First-principles data

Calculations on antisite Cd on the Al sublattice (Cd<sub>Al</sub>) in AgCd<sub>2</sub>AlTe<sub>4</sub> (I-42m) (under the most favorable growth conditions for the defect) with r2SCAN+rVV10 with HSE06 band edges yield an energy of formation for net charge 0 with the electron chemical potential at the VBM of 0.99 eV and an energy of formation for net charge -1 with the electron chemical potential at the VBM of 1.13 eV.